Simulation summary

According to PBE0-D3(BJ)//ωB97X-D3(BJ), the reactant complex of the gas-phase reaction H2O + Si(O)(OSiH3)2 → Si(OH)2(OSiH3)2 (singlet; second reactant: a molecular model of a silanone, which is an Si=O; surface modeled: silica) (remark: not checked against measurements) has a relative enthalpy at 298 K (vs. separated reactants) of -88.4 kJ/mol.
According to BEEF-vdW on rescaled rev-vdW-DF2 geometries, substitutional In at a lattice site 2.3 Å below the stepped Ru(101̄5) surface (remark: the same calculation in rev-vdW-DF2 missed its lab check on pure metals) has a formation energy of substitutional In at the Ru site relative to InH₃(g) − 3/2 H₂(g) and Ru(s) of -1.13 eV and an energy of segregation from the corresponding site 3.9 Å deep to this site (negative if favorable) of -0.02 eV.
At the transition-state theory on r2SCAN+rVV10 level, the reaction [C4H7O2]* + Hf(NMe2)4 → NMe2* + [C4H7O2]Hf(NMe2)3 (Hf(NMe2)4 = tetrakis(dimethylamido)hafnium) at a full inhibitor layer of butanoic acid (bound by nPrCOOH + OH* → C4H7O2* + H2O; 3.4 per nm²) on a-SiO₂ slab with 4.1 surface OH per nm² (1.45 nm² periodic slab, gas held at 10 Pa) (remark: not checked against measurements; an unconfirmed saddle; one patch of a glass that a learned potential made; the slab has a lower form; with estimated vibrations) shows a log10 of the pre-exponential factor for the reaction from the adsorbed state in s⁻¹ at 250 °C of 10.1 and a log10[k(250 °C)/s⁻¹] for the adsorbed precursor state reacting of -3.9.
At the rev-vdW-DF2 level, HCHO adsorbed on the TiSi₂ (131) facet terminated by silicon and titanium (C54 structure, a axis shortest, c axis longest) (remark: this method missed its lab check on binding energies) shows a ΔG_ads (harmonic approximation, 200 °C, 10 Pa) of -0.99 eV, a ΔG_ads (harmonic approximation, 300 °C, 10 Pa) of -0.73 eV and a ΔG_ads (harmonic approximation, 400 °C, 10 Pa) of -0.47 eV.
At the HSE06 level, an O vacancy near the interface of SiO2 on 4H-SiC(11-20) (2.0 Å into the amorphous SiO2 from interface 1, at a site bonded to 2 Si) (remark: one site in one model; this method missed its lab check; includes rebonding) shows a ΔQ (+2/0) of 13.3 amu^½ Å.
According to r2SCAN+rVV10, Ca-Ti co-doped wurtzite Al₀.₇₅Sc₀.₂₅N with 8.33% Ca and 8.33% Ti on the cation sites (σ = 0, monodomain, single SQS configuration, Al₂₈Sc₁₂Ti₄Ca₄N₄₈) (remark: not checked against measurements) has an elastic constant C11 of 282 GPa, an elastic constant C12 of 148 GPa, an elastic constant C13 of 128 GPa, an elastic constant C33 of 204 GPa and an elastic constant C44 of 94 GPa.
At the LAK on r2SCAN geometries level, an O atom (bonded to 3 In and 1 Zn; 2.84 Å from the defect) at interstitial H (charge -1; as H on metal; nearest metals Zn at 1.7 Å, In at 1.9 Å, Zn at 2.9 Å, In at 2.9 Å and In at 3.4 Å) in a-InGaZnO₄ (low density, 5.53 g/cc) (remark: such values missed their lab check; a learned potential made the glass; usually not the lowest form at this charge; the sign means little, as η is near 1) shows an electric quadrupole coupling constant C_Q of the O-17 nucleus of 1.87 MHz.
According to PBEsol, a superlattice of alternating (110) layers of perovskite SrTiO₃ and BaTiO₃ (3 and 1 cation planes in turn, stress-free, space group Pm, pseudocubic axes a ≤ b) (remark: not checked against measurements; functionals disagree on how polar it is; its symmetry isn't settled; omits the quantum motion that keeps real SrTiO3 non-polar) has a mean polar off-centring of titanium along the a axis of 0.071 Å, an average Ti polar off-centering along b of 0.071 Å and a polar displacement parallel to c averaged over titanium sites of 0.048 Å.
At the LC-ωPBE-D3(BJ)/SMD//B3LYP-D4 level, the process H₂O + Ge(GeH₃)(OGeH₃)₃ → GeH₄ + Ge(OH)(OGeH₃)₃ in the aqueous phase (non-ionized species at 1 mol·L⁻¹ in pure water, solvent not modeled explicitly) (remark: checked against only a few measurements) shows a Gibbs free energy of reaction at 25 °C of -11.1 kJ/mol.
According to ωB97M-V, the gas-phase reaction Ga(OtBu)3 + HF → GaF(OtBu)2 + tBuOH (remark: not checked against measurements; the saddle lies below the separated products; the reactants first form a complex; the barrier from the reactants' complex may be much higher) has a single-step enthalpy of the transition state relative to separated reactants at 298 K of -50.5 kJ/mol, a one-step Gibbs free energy barrier at 298 K and 1 bar relative to the separated reactants of -10 kJ/mol, a one-step Gibbs free energy barrier at 500 K and 1 bar relative to the separated reactants of 18 kJ/mol, a one-step Gibbs free energy barrier at 700 K and 1 bar relative to the separated reactants of 47 kJ/mol and an entropy of activation at 298 K and 1 bar (elementary step, from separated reactants) of -136 J/(mol K).
At the r2SCAN on r2SCAN+rVV10 geometries level, a free-standing (111) film of 5 cation layers cut from monoclinic (P21/c) Hf0.5Zr0.5O2 (Hf and Zr in alternate planes, with 5 H2O taken up on each face per 49 Å² cell) (remark: the same calculation in r2SCAN+rVV10 missed its lab check) shows a surface energy γ (mean of both faces, relative to the crystal and free H2O at 0 K) of -0.44 J/m2 and a [E(slab + n H₂O) − E(bare slab) − n E(H₂O)]/n of -1.130 eV.
According to RPBE//r2SCAN+rVV10, the reaction H* + H* → H2(g) (recombinative desorption) at the two atoms of one dimer (Si-H and Sn-H) on H-covered Si(001)-2×1 (2.36 nm² cell) (remark: r2SCAN+rVV10 missed its lab check on barriers; a higher saddle may lie on the way; the surface rearranged as it relaxed) has an activation energy barrier (Ea) of 1.67 eV and a barrier for the back reaction of the adsorbed products of 0.61 eV.
At the ωB97M-V//PBE0-D3(BJ) level, the gas-phase reaction SiH3Me + HF → SiH2MeF + H2 (remark: not checked against measurements; the barrier from the reactants' complex may be much higher) shows a single-step enthalpy of the transition state relative to separated reactants at 298 K of 119.5 kJ/mol, a one-step Gibbs free energy barrier at 298 K and 1 bar relative to the separated reactants of 156 kJ/mol, a one-step Gibbs free energy barrier at 500 K and 1 bar relative to the separated reactants of 181 kJ/mol and a one-step Gibbs free energy barrier at 700 K and 1 bar relative to the separated reactants of 206 kJ/mol.
At the rev-vdW-DF2//r2SCAN+rVV10 level, the reaction [S]* + Ta(NMe2)5 → NMe2* + [S]Ta(NMe2)4 (Ta(NMe2)5 = pentakis(dimethylamido)tantalum) at a full inhibitor layer of butanethiol (bound by BuSH → C4H9* + S* + ½ H2; 2.7 per nm²) on clean W(110) (simulation cell cross-section 1.48 nm²) (remark: not checked against measurements) shows a transition-state energy relative to the separated reactants of 1.90 eV, an activation barrier from the adsorbed state of 2.72 eV and a reaction energy to the fully separated products, referenced to the separated reactants of 3.22 eV.
At the ωB97X-D3(BJ) level, gaseous Sb(SiMe3)2 (name: bis(trimethylsilyl)antimony) shows a zero-point energy of 6.126 eV.
According to ωB97M(2)//PBE0-D3(BJ), the gas-phase reaction AlMe2(OtBu) → AlMe2(OH) + Me2C=CH2 (remark: not checked against measurements) has a reaction enthalpy change, ΔH_rxn (298 K) of 59.5 kJ/mol.
According to r2SCAN+rVV10, ytterbium-doped wurtzite GaN (8.33% of cation sites) (zero external stress, single Ga₄₄Yb₄N₄₈ SQS cell, concerted ferroelectric switching via layered hexagonal geometry) (remark: 4f levels left out) has a transition-state cell volume normalised by the number of cation sites of 22.90 Å3, an axial ratio c/a at the transition state of 1.398 and a theoretical band gap (at the transition state) of 1.79 eV.
At the r²SCAN level, interstitial H in amorphous Ga-Zn oxide (Ga:Zn = 5:1) (charge +1, as a hydroxyl whose O is bonded to Ga at 1.91 Å, Ga at 1.91 Å, with the next O 2.05 Å from H) (remark: a learned potential made the glass; this method's wavenumbers just missed their lab check) shows a harmonic O–H stretch wavenumber of 3616 cm-1, a length of the O–H bond of 0.971 Å and a Bader atomic charge of H of 0.59 e.
According to HSE06, a pair made of a vacancy on the nitrogen sublattice and hydrogen at an interstitial site in gallium mononitride (overall spin moment 1 μB when the defect charge is +1, 0 μB when it is 0) (remark: one charge is never the lowest (negative U); from an extrapolated curve; such barriers missed their lab check, and real ones can be far lower) has a ΔEb for electron capture, q = +1 (classical, from potential energy curves along the configuration coordinate) of 0.00 eV.
At the ωB97M-V//ωB97X-D3(BJ) level, the reaction Co(CO)₂(NO)(PH₃)(g) + e⁻ → Co(CO)₂(NO)(g) + PH₃⁺(g) + 2e⁻ (remark: not checked against measurements; spin-contaminated) shows an Eth (thermochemical, 0 K) of 10.91 eV.
According to r2SCAN-D4//PBE0-D3(BJ), the gas-phase reaction Ti2Cl8 → 2 TiCl4 (remark: not checked against measurements) has a Δ_dissH(298 K) of 8.4 kJ/mol.
At the HSE06 on r2SCAN geometries level, an O atom (bonded to 3 In and 1 Zn; 2.68 Å from the defect) at an O vacancy holding one H (charge -1; as H on metal; the missing O was bonded to 2 In and 2 Zn; nearest metals Zn at 2.0 Å, In at 2.1 Å, In at 2.3 Å, Zn at 2.4 Å and Ga at 2.7 Å) in non-crystalline In–Ga–Zn oxide with [In]:[Ga]:[Zn] = 2:1:2 (remark: such values missed their lab check; a learned potential made the glass; it may ionize in a larger cell; metals trap two of the electrons, and in HSE06 such forms are almost never as stable as charge +1) shows an electric quadrupole coupling constant C_Q of the O-17 nucleus of -2.80 MHz.
At the rev-vdW-DF2//r2SCAN+rVV10 level, the reaction Sn (adatom) + As (top layer) → Sn (top layer) + As (adatom) (incorporation of an adatom) on clean Si(001)-(2×1) with its surface layer replaced by As (periodic surface cell, 2.36 nm²) (remark: not checked against measurements) shows an incorporation energy E_inc, negative for favourable incorporation of 1.06 eV.
At the HSE06 level, La5Ni2Al3 (Cmcm) (r2SCAN structure, axes b < c < a) shows a ballistic conductance per unit area across the (001) plane of 0.287 ×10¹⁵ S/m², a ballistic conductance per unit area across the (100) plane of 0.245 ×10¹⁵ S/m², a ballistic conductance per unit area across the (010) plane of 0.229 ×10¹⁵ S/m², a ballistic conductance per unit area across the (110) plane of 0.237 ×10¹⁵ S/m², a ballistic conductance per unit area across the (101) plane of 0.283 ×10¹⁵ S/m² and a ballistic conductance per unit area across the (011) plane of 0.245 ×10¹⁵ S/m².
According to r²SCAN, an O atom (bonded to 2 In and 1 Ga at 1.91 to 2.12 Å) in non-crystalline In–Ga–Zn oxide with [In]:[Ga]:[Zn] = 4:1:1 (non-defective cell, melt-quench realization 4) (remark: such values missed their lab check; a learned potential made the glass) has an electric quadrupole coupling constant C_Q of the O-17 nucleus of 3.29 MHz and an asymmetry ηQ of the quadrupole coupling tensor of 0.44.
At the r2SCAN on HSE06 geometries level, a pair made of carbon on the silicon site and a vacancy on the silicon sublattice in 4H-carborundum (4H polytype, charge -1, spin 3/2, on the hexagonal site of Si and the quasi-cubic site of Si, about Cs symmetry, nucleus: C with 3 Si at 1.83 Å, 3.63 Å from the atom with the most spin) shows a net unpaired spin inside the atomic Voronoi polyhedron of 0.537 electrons.
At the r2SCAN-D4/SMD//B3LYP-D4 level, the aqueous cleavage of the In-O bond of In(OH)2(H2O)-OZn(OH)(H2O)2 (a cluster model of an oxide of In, Ga, Zn or Sn, such as IGZO or ITO) by OH⁻ (1 M etchant, +3 explicit H2O, hydrolytic cleavage) (remark: this method missed its lab check; includes the metal's uptake of water; the metal may hold too few waters; forms with a further bridge, which can be much lower, were left out) shows a G_rel of the reactant complex (RC) at 25 °C, with the infinitely separated reactants set to zero of -48.5 kJ/mol, a free energy barrier to In–O bond breaking measured from the isolated reactants at 25 °C of -7.5 kJ/mol and a ΔG(separated reactants → product complex) at 25 °C of -31.2 kJ/mol.
At the r2SCAN+rVV10 level, 6.25 cat% Y-doped polar orthorhombic ZrO₂ (Pca21) with charge-compensating vacancies on 1.56% of the oxygen sites and dopants sequentially filling neighboring cation layers perpendicular to the c axis (zero external stress, Zr₃₀Y₂O₆₃ periodic cell, one domain, index 1 for the long axis and 3 for the polar axis, pointing along P relative to fluorite) (remark: not checked against measurements) shows an elastic constant C11 of 347 GPa, an elastic constant C22 of 397 GPa, an elastic constant C33 of 398 GPa, an elastic constant C23 of 136 GPa, an elastic constant C13 of 111 GPa and an elastic constant C12 of 143 GPa.
At the B2GP-PLYP-D3(BJ)//ωB97X-D3(BJ) level, the gas-phase ion-pair formation e⁻ + AlH(OSiMe3) → Al(OSiMe3)⁺ + H⁻ + e⁻ (remark: not checked against measurements) shows an Eth (thermochemical, 0 K) of 9.35 eV.
At the r2SCAN + Boltzmann transport with a constant mean free path level, orthorhombic NiYGe₂ (#63) (relaxed using the r2SCAN functional, a the shortest axis and b the longest) (remark: not checked against measurements) shows an orbital contribution to the transverse MR ratio (3-axis avg., B·λ = 100 T·nm) of 2.2 %, an orbital contribution to the transverse MR ratio (3-axis avg., B·λ = 1000 T·nm) of 50 %, an orbital LMR at B × MFP = 100 T nm (mean of three axes) of 0.95 % and an orbital LMR at B × MFP = 1000 T nm (mean of three axes) of 17 %.
According to TASK on r2SCAN+rVV10 geometries, (001)-oriented polar orthorhombic Hf₀.₅Zr₀.₅O₂ (space group Pca2_1) between short-circuited (110)-oriented tungsten electrodes (8 cation planes thick, ordered alloy, bcc W strained to fit the film, abrupt single-domain model, polarization counted from cubic fluorite, with 1 O added for each outermost cation at its top interface, polarized away from the top interface) (remark: not checked against measurements) has an out-of-plane electric field in the film (negative when opposite to the polarization) of -1.6 MV/cm.
At the ωB97X-D3(BJ) level, gaseous AlH2(NCO)⁺ (doublet, cation of: dihydrido(isocyanato)aluminium) shows a stockholder (Hirshfeld) charge on Al of 0.78 e, a charge on each hydrogen atom by Hirshfeld partitioning of -0.07 e, a Hirshfeld charge on the isocyanato ligand of 0.35 e, a Hirshfeld spin population on the Al atom of 0.03, a Hirshfeld atomic spin population of each H of 0.06 and a Hirshfeld spin population on the isocyanato ligand of 0.86.